r2SCAN+rVV10 gives the band of the symmetric N-H stretch of weakly hydrogen-bonded NH2 bonded to Si (7 modes per cell) at the reacting site before the step N-H* + HfI4 → N-HfI3* + HI on β-Si3N4(0001) with 6.0 NH2 and 6.0 NH per nm² (1.5 nm² cell) a mean length of the stretching bonds of 1.011 Å, a Cartesian force constant between the bond's two atoms (along the bond) of 41.8 eV/Å² and a hydrogen-bond length from H to N of 2.24 Å.
r2SCAN+rVV10 gives the band of the Si-O stretch of OH bonded to Si (the lower in wavenumber of 2 such; one mode per cell) at the reacting site after the step O-H* + SiMe2(NMe2)2 → O-SiMe(NMe2)2* + CH4 on amorphous SiO2 surface with 4.1 OH groups per nm² (cell covering 1.5 square nanometres) (remark: one small patch, and a learned potential made the glass; the product may have lower forms) a mean length of the stretching bonds of 1.626 Å and a Cartesian force constant between the bond's two atoms (along the bond) of 25.9 eV/Å².